DFT results

[HSE06+D3] NaAlP2Se6 in C2, sheet, 2 layers: VBM depth below vacuum = 6.72 eV
[PBEsol+D3(BJ)] BiGaO3 in Pnma, (100) surface, 8.4 Å film: VBM depth below vacuum = 5.63 eV
[DFT-r2SCAN] low-temperature orthorhombic sodium cyanide(001) slab in Pmmn, thickness t = 9.7 Å: VBM depth below vacuum = 7.42 eV
[DFT-HSE06] TeSe(100) slab in P2_12_12_1, thickness t = 9.5 Å: VBM depth below vacuum = 5.20 eV
[DFT-r2SCAN] ZrP2O6F2 in P-3m1, free-standing 2D crystal, 2-layer: VBM depth below vacuum = 8.33 eV
[DFT-PBEsol] ZnTiO3 (zinc metatitanate) in Cmc2_1, (010) facet, thickness t = 6.8 Å: VBM depth below vacuum = 6.49 eV
[DFT-PBEsol] Ca2CdO3, (001) film, about 10 Å thick ({110} on the underlying cubic axes): VBM depth below vacuum = 3.51 eV
[HISS] Li4SrAs2 in R-3m, (11-20) surface, 10.9 Å film: VBM depth below vacuum = 4.37 eV